Calculated properties

Calculations on a zinc dopant on a silicon site (Zn_{Si}) in RuSi (ruthenium monosilicide) (Pm-3m) with DFT-r2SCAN (remark: not checked against measurements; may not be converged with the cell's size) yield a defect formation energy of dissolved Zn, chemical potentials fixed by bulk Zn and bulk Si of 0.06 eV.